Calculations on CHC-covered Ni/Si-terminated NiSi(111) (slab cell with a surface area of 1.16 nm²) with RPBE//rev-vdW-DF2 (remark: not checked against measurements) yield a mean formation energy per adsorbate (0.9 per nm², against CH4(g) and H2(g)) of 3.65 eV.

Calculations on an F atom (bonded to Si of the surface) of reacted XeF2 (split into Xe (with no bond to the surface), F (on Si) and F (on Ge)) on Si0.5Ge0.5(100)-(2×1):H with one H per dimer atom (θ = 0.82 nm⁻²) with HSE06 ΔSCF on r2SCAN+rVV10 geometries (remark: its lab check passed, but had no case like this; one random arrangement of the alloy; other products may be lower) yield a core-level F 1s binding energy (from the vacuum level of the adsorbate-free surface, calibrated to one measured line) of 690.37 eV.

Calculations on an M-phase (P21/c) ZrO2 (111) film with 5 layers of metal ions and vacuum on both sides (adsorbate-free (1 × 2) surface unit cell) with LDA on r2SCAN+rVV10 geometries (remark: not checked against measurements) yield a surface energy (mean of both faces) of 1.52 J/m², an energy relative to the bulk monoclinic (P21/c) phase of 468.3 meV per cation and a magnitude of the difference between its faces' vacuum levels of 0.00 eV.

Calculations on tetragonal (P42/nmc) HfO2 doped with 12.5 at.% Ce (cation basis) (zero external stress, random alloy modelled by one Hf28Ce4O64 SQS) with r2SCAN+rVV10 (remark: the tetragonal cell is distorted, and is tetragonal only on average) yield a density of 10.046 g/cm³ and an effective polar phonon frequency of 272 cm-1.

Calculations on the reaction C2H3O2* → CH3* + CO2 at a full inhibitor layer of acetic acid (bound by AcOH → C2H3O2* + ½ H2; 7.6 per nm²) on Ru (0001), bare (in-plane cell area 1.57 nm²) with r2SCAN+rVV10 (remark: this method missed its lab check on layers' densities and losses; other bonds change too; the gaseous product is hardly bound there) yield a reaction energy (to the adsorbed products) of 2.89 eV.

With RPBE//rev-vdW-DF2, we obtain for surface decomposition of SiHF2* to SiHF* + F* on the Si termination of TaSi2(10-12) (remark: not checked against measurements; the surface itself rearranges) a reaction energy (each species adsorbed separately) of -0.04 eV.

Calculations on gaseous Ti(OH)⁻ (triplet, anion of: hydroxotitanium) with ωB97X-D3(BJ) yield a Ti-O distance of 1.911 Å.

Calculations on an unsupported 8-cation-layer Hf0.5Zr0.5O2 (112) slab cleaved from the tetragonal P42/nmc phase (hkl for a 3.6 × 3.6 × 5.2 Å cell, Hf/Zr planes alternating, +3 O (peroxide) per face per 37 Å²) with one-shot HSE06 on r2SCAN+rVV10 orbitals and geometries (remark: not checked against measurements; it may have no barrier to the lower form; only metastable; the k-mesh can miss a band edge) yield an electron affinity (from the bulk band edge, face with the higher vacuum level) of 3.53 eV and an electron affinity (from the bulk band edge, face with the lower vacuum level) of 3.28 eV.

Calculations on a free-standing HfO2 slab (parent phase: polar orthorhombic Pca21, orientation: (001), cation layers: 3) (polar direction c, 26 Å² surface cell with 1 F⁻ attached to the positive face and 1 O exchanged for F on the negative face) with r2SCAN+rVV10 (remark: not checked against measurements) yield a mean bond length of O bound to 4 cations (at the polarization's positive face) of 2.19 Å and a mean Bader charge of O bound to 4 cations (at the polarization's positive face) of -1.34 e.

With RPBE//rev-vdW-DF2, we obtain for dissociation of adsorbed SiCl2CH2CHCH2 into adsorbed SiClCH2CHCH2 and an adsorbed Cl atom on Si-terminated MnP-type RhSi(011) (axes b < a < c) (remark: not checked against measurements) a reaction energy (each species adsorbed separately) of -0.48 eV.

Calculations on the gas-phase reaction PH2(tBu) + H2O → PH(tBu)(OH) + H2 with ωB97M(2)//PBE0-D3(BJ) (remark: not checked against measurements; the barrier from the reactants' complex may be much higher) yield an activation enthalpy at 298 K (one step, from separated reactants) of 261.6 kJ/mol.

Calculations on a-InGaZnO4 with interstitial H (mean over samples) with DD-PBE0 + transition-state theory with r2SCAN prefactors (remark: a learned potential made the glass; the activation energy is too high, to judge by measurements) yield an activation energy of the defect's diffusivity (charge +1, 100 to 400 °C) of 1.32 eV.

Calculations on an O atom (in ClMoO2; bonded to Mo) of the adsorbed product of the step MoO2Cl2 → MoO2Cl* + Cl* on bare (111)-oriented palladium surface (θ = 0.95 nm⁻²) with r2SCAN+rVV10 (remark: the product may have lower forms) yield a bond length O-Mo of 1.69 Å and a height above the adsorbate-free surface's top heavy atom of 3.2 Å.

With r2SCAN, we obtain for an O atom (bonded to 2 Ga and 2 Zn; 2.79 Å from the defect) at interstitial H (charge -1; as H on metal; nearest metals Zn at 1.6 Å, Ga at 2.4 Å, Zn at 2.8 Å, Zn at 2.9 Å and Zn at 3.0 Å) in amorphous In-Ga-Zn oxide (In:Ga:Zn = 1:3:6) (remark: such values missed their lab check; a learned potential made the glass; usually not the lowest form at this charge) a quadrupole coupling C_Q of ¹⁷O of -2.65 MHz and a field-gradient asymmetry η of 0.42.

Calculations on Sn on Si's site in Si2N2O (Cmc21) (net spin 0 μB at charge 0 and 1 μB at charge -1) with DD-r2SCAN (remark: one charge is never the lowest (negative U); such values missed their lab check) yield a relaxation energy (charge 0, from the geometry of charge -1) of 1.93 eV and a relaxation energy (charge -1, from the geometry of charge 0) of 1.76 eV.

With HSE06 on r2SCAN+rVV10 geometries, we obtain for tetragonal (P42/nmc) Hf0.5Zr0.5O2 with Ge on 6.25% of the cation sites (clamped to the polar phase's (001) plane at -1% biaxial strain, in its own lowest orientation, one quasi-random Hf15Zr15Ge2O64 cell) (remark: not checked against measurements) a calculated band gap (counting any defect levels) of 6.01 eV.